With transition-state theory on optB88-vdW//r²SCAN+rVV10, we obtain for the reaction [C4H10N]H* + RuO4 → [C4H10N]ORuO2(OH)* at a full inhibitor layer of butylamine (bound by BuNH2 → C4H11N*; 1.7 per nm²) on amorphous Si$_3$N$_4$, surface groups: 4.3 NH$_2$/nm² + 4.3 NH/nm² (1.16 nm² supercell, gas pressure 10 Pa) (remark: not checked against measurements; its edge-sharing tetrahedra may be unusually reactive; its electronic state is in doubt; one patch of a glass that a learned potential made; the adsorbed precursor is ionized, so this holds only at about one per cell; the slab has a lower form; with estimated vibrations) an Arrhenius activation energy of the reaction from the adsorbed state at 250 °C of 0.90 eV and a log10(k/s⁻¹) from the adsorbed state at 250 °C of 2.7.
Calculations on the reaction O-H* + MoO2Cl2 → O-MoO2Cl* + HCl at a full inhibitor layer of 2,2,6,6-tetramethyl-3,5-heptanedione (enol) (bound by Hthd + OH* → C11H19O2* + H2O; 1.4 per nm²), less one molecule per cell, on amorphous SiO2 with 4.1 OH per nm² (1.45 nm² cell, gas at 10 Pa) with transition-state theory on r²SCAN+rVV10 (remark: not checked against measurements; one patch of a glass that a learned potential made; the slab has a lower form; with estimated vibrations) yield an Arrhenius activation energy of the reaction from the adsorbed state at 400 °C of 0.57 eV, a log10 of the forward prefactor in s⁻¹ at 400 °C, with the adsorbed state as the initial state of 13.2, a log10(k/s⁻¹) from the adsorbed state at 400 °C of 9.0, a log10 k$_r$ (reverse reaction, k$_r$ in s⁻¹) at 400 °C of 10.4, an E$_a$ for desorption of the gaseous product (Arrhenius, 400 °C) of 0.40 eV and a log10 A (s⁻¹) for desorption of the gaseous product at 400 °C of 15.6.